First-principles data

chemisorbed F on the Si-terminated (112) facet of tetragonal WSi2, 4.8 F/nm² adlayer (4 per cell), weakest-bound atom in its most stable position, in the presence of the other adatoms by rev-vdW-DF2 -> imaginary vibrational frequency of F in the fixed host (lowest of three modes) 61 cm⁻¹, middle of the three vibrational frequencies of F (host atoms fixed) 124 cm^-1, F vib. freq. (fixed host, max. of 3 modes) 621 cm^-1
the gas-phase dissociation CrCp(CO)(NO) → CrCp(CO) + NO by r2SCAN-D4//ωB97X-D3(BJ) (remark: not checked against measurements) -> dissociation energy at 0 K 2.45 eV
α-cristobalite SiO2(101) at a hydroxyl coverage of 4.9 nm⁻² (one OH per silanol Si), reaction O-InEt2* + NH3 → O-InEt(NH2)* + C2H6 (co-reactant's ligand exchange; following O-H* + InEt3 → O-InEt2* + C2H6; the grafted In is bonded to one O and one OH of the surface), periodic cell with a 1.63 nm² cross section by HSE06-D3(BJ)//r2SCAN+rVV10 with a CCSD(T) cluster correction (remark: not checked against measurements; includes a rearrangement of the surface) -> reactant Ead (negative for exothermic adsorption) -0.82 eV
ferroelectric LiTaO3 (space group R3c), Nb on Ta's site by hybrid DFT (HSE06) (remark: less sure for a partly filled d or f shell; a charge may not be stable; the host's gap is unsure) -> E(-2/-1) - E_VBM 5.29 eV, E_CBM - E(-2/-1) 0.14 eV
reaction Ru(tmm)(CO)3* → Ru(CH2C(CH)CH2)(CO)3* + H* on Ru(0001) precovered with 7.5 CO per nm², 1.59 nm² cell, tmm: trimethylenemethane by optB88-vdW//rev-vdW-DF2 (remark: the same calculation in rev-vdW-DF2 missed its lab check on clean surfaces' barriers) -> activation barrier relative to the adsorbed reactant 0.49 eV, transition-state energy relative to the gas-phase reactant -1.84 eV, ΔETS relative to the clean surface (gas-phase reference for both) 0.89 eV
hydroxyl-covered monoclinic HfO2(-111) with OH densities of 2.3 nm⁻² (terminal) and 2.3 nm⁻² (bridging), C atom (bonded to 3 H and N; one of 4 alike) of intact adsorbed W(NtBu)2(NMe2)2, coverage = 0.57/nm2 by PBEsol ΔSCF on r2SCAN+rVV10 geometries (remark: not checked against measurements; at best metastable, as a reacted form is lower) -> C 1s CLS vs. C bonded to 3 H and N in the free W(NtBu)2(NMe2)2 molecule -1.02 eV
Nb-doped α-Ga2O3 (R-3c) with 6.25% of the Ga sites substituted (2.6×10²¹ cm⁻³), periodic charge-neutral doping, pristine r2SCAN lattice constants, SOC not included by DFT (r2SCAN) (remark: not checked against measurements; the band is ill-defined, so it's taken as rigid; dopant states pin the Fermi level, so the carrier count is an estimate) -> Fermi energy EF above the conduction-band minimum (CBM) 0.252 eV
hydroxylated monoclinic ZrO2(-111), with 4.5 bridging OH per nm², surface Zr atom (bonded to 6 O, and to F of the adsorbate; 1.2 Å below the adsorbate-free surface's top heavy atom) beside reacted CF2 (split into CHFO (with OH from the slab, on Zr) and F (on Zr)), coverage 0.75 per nm² by r2SCAN ΔSCF on r2SCAN+rVV10 geometries (remark: its lab check passed, but had no case like this; other products may be lower; less sure for a transition metal in a compound) -> Zr 3d5/2 CLS relative to the substrate component 0.27 eV, Zr 3d5/2 core-level shift excluding final-state screening, relative to the same line of the substrate 0.05 eV, final-state (screening) contribution to the Zr 3d5/2 binding energy shift from the substrate line 0.22 eV